Formula  Symmetry  System  Theory  Calculated band gap [eV]
RbZnI3  C2/m  -  HSE  4.20
Cr2Rh2C  R-3m  (10-11) surface, 7.0 Å film  PBEsol+DMFT  0.00
LiS  Fmmm  -  HSE  2.52
Sc4TeSe3Cl4  Fmm2  -  HSE06+D3  1.90
YPt2Cu2  I4/mmm  (100) surface plane, 5.6-Å-thick slab  vdW-DF-C09  0.00
CuAlGe  F-43m  (110) surface plane, 8.1-Å-thick slab  HSE  0.00
HfTi2C  Cmmm  -  r2SCAN+SOC  0.00
Co2Pd3Ni4  C2/m  (001) surface plane, 11.0-Å-thick slab  DFT-LDA  0.00